{"formula": "clean (10-10)-oriented GaN surface", "case": "intact adsorbed SiH3(NiPr2), θ = 1.01 nm⁻²", "xc": "r²SCAN on r²SCAN+rVV10 geometries", "remark": "at best metastable, as a reacted form is lower", "adsorbate-induced vacuum level shift relative to the adsorbate-free surface [eV]": -1.33}
{"formula": "aminated (001) surface of monoclinic HfO2 with 3.8 bridging NH2 and 3.8 bridging OH groups per nm²", "case": "intact adsorbed BF3, θ = 0.95 nm⁻²", "xc": "r²SCAN on r²SCAN+rVV10 geometries", "remark": "the surface is metastable, as it has a lower form", "adsorbate-induced vacuum level shift relative to the adsorbate-free surface [eV]": 0.87}
{"formula": "α-quartz SiO2(0001) with a geminal silanol density of 9.7 nm⁻²", "case": "adsorbed product of the step O-H* + InMe3 → O-InMe2* + CH4, θ = 0.70 nm⁻²", "xc": "r²SCAN on r²SCAN+rVV10 geometries", "remark": "the product may have lower forms", "adsorbate-induced vacuum level shift relative to the adsorbate-free surface [eV]": -0.34}
{"formula": "hydroxylated rutile SnO2(110), with 4.7 terminal OH and 4.7 bridging OH per nm²", "case": "adsorbed product of the step O-H* + Si2Cl6 → O-Si(SiCl3)Cl2* + HCl (SiCl3 = trichlorosilyl), coverage 0.78 per nm²", "xc": "r²SCAN on r²SCAN+rVV10 geometries", "remark": "the product may have lower forms", "adsorbate-induced vacuum level shift relative to the adsorbate-free surface [eV]": 0.31}
{"formula": "hydroxylated monoclinic ZrO2 (001) facet with 7.5 μ-OH groups per nm²", "case": "adsorbed product of the step O-Hf(NEtMe)3* + H2O → O-Hf(NEtMe)2(OH)* + HNEtMe (earlier: Hf(NEtMe)4 binds at O-H and loses NEtMe as HNEtMe), θ = 0.93 nm⁻²", "xc": "r²SCAN on r²SCAN+rVV10 geometries", "remark": "the product may have lower forms", "adsorbate-induced vacuum level shift relative to the adsorbate-free surface [eV]": -0.32}
{"formula": "α-Al2O3(0001) after hydroxylation, with 5.1 OH/nm² in terminal and 5.1 OH/nm² in bridging positions", "case": "reacted SiMe3Cl (split into C3H9Si (on O) and Cl (on Al)), θ = 0.73 nm⁻²", "xc": "r²SCAN on r²SCAN+rVV10 geometries", "remark": "other products may be lower", "adsorbate-induced vacuum level shift relative to the adsorbate-free surface [eV]": -0.95}
{"formula": "surface-hydroxylated anatase TiO2(001) (4.7 OH_t/nm²)", "case": "intact adsorbed XeF2, θ = 0.78 nm⁻²", "xc": "r²SCAN on r²SCAN+rVV10 geometries", "remark": "the real surface's full reconstruction is left out; at best metastable, as a reacted form is lower", "adsorbate-induced vacuum level shift relative to the adsorbate-free surface [eV]": -0.25}
{"formula": "hydroxylated wurtzite ZnO(0001), with 5.6 bridging OH per nm²", "case": "adsorbed product of the step OH* + H2O2 → OOH* + H2O, coverage 0.92 per nm²", "xc": "r²SCAN on r²SCAN+rVV10 geometries", "remark": "the slab has an unscreened polarization field; the product may have lower forms", "adsorbate-induced vacuum level shift relative to the adsorbate-free surface [eV]": 0.90}
{"formula": "NH2/H-terminated Si(100)-(2×1) (one of each per dimer, all NH2 on the same side of the dimer row)", "case": "intact adsorbed GaEt3, θ = 0.85 nm⁻²", "xc": "r²SCAN on r²SCAN+rVV10 geometries", "adsorbate-induced vacuum level shift relative to the adsorbate-free surface [eV]": 0.68}
{"formula": "clean β-Si3N4(10-10) slab", "case": "intact adsorbed SiMe3Cl, θ = 0.76 nm⁻²", "xc": "r²SCAN on r²SCAN+rVV10 geometries", "remark": "at best metastable, as a reacted form is lower", "adsorbate-induced vacuum level shift relative to the adsorbate-free surface [eV]": -1.41}
{"formula": "AlN(0001) with three OH and one H2O per four outermost Al atoms, one on each", "case": "reacted SiH2Cl2 (split into ClH2Si (on O) and Cl (with no bond to the surface)), θ = 1.00 nm⁻²", "xc": "r²SCAN on r²SCAN+rVV10 geometries", "remark": "the slab has an unscreened polarization field; the surface is metastable, as it has a lower form; other products may be lower", "adsorbate-induced vacuum level shift relative to the adsorbate-free surface [eV]": 1.08}
{"formula": "bare bixbyite Y2O3(111)", "case": "intact adsorbed HCOOH, coverage 0.52 per nm²", "xc": "r²SCAN on r²SCAN+rVV10 geometries", "remark": "at best metastable, as a reacted form is lower", "adsorbate-induced vacuum level shift relative to the adsorbate-free surface [eV]": 0.18}
{"formula": "clean (110)-oriented In0.5Ga0.5As surface", "case": "reacted H2O2 (split into OH (on As) and OH (on Ga)), θ = 0.69 nm⁻²", "xc": "r²SCAN on r²SCAN+rVV10 geometries", "remark": "the alloy is an ordered stand-in; other products may be lower", "adsorbate-induced vacuum level shift relative to the adsorbate-free surface [eV]": 0.02}
{"formula": "clean (100) surface of germanium with p(2×2) ordering of buckled dimers", "case": "intact adsorbed H2S, θ = 0.78 nm⁻²", "xc": "r²SCAN on r²SCAN+rVV10 geometries", "adsorbate-induced vacuum level shift relative to the adsorbate-free surface [eV]": -0.36}
{"formula": "Si0.5Ge0.5(100) surface with OH bound to the Si atom and H to the Ge atom of each dimer, on alternating sides of the row", "case": "adsorbed atomic O, θ = 0.82 nm⁻²", "xc": "r²SCAN on r²SCAN+rVV10 geometries", "remark": "one random arrangement of the alloy; a bond of the surface opens", "adsorbate-induced vacuum level shift relative to the adsorbate-free surface [eV]": -0.08}